DFT results

Task: estimate the r2SCAN+rVV10 result for Zr4NiSi (space group I422).
Answer: density of electronic states g(E) within roughly 0.2 eV on either side of the Fermi level 1.049 states/eV per atom

Task: estimate the MS-PBEl result for LaRu2SiAs (space group I4mm) (at 4 GPa).
Answer: density of electronic states g(E) within roughly 0.2 eV on either side of the Fermi level 0.413 states/eV per atom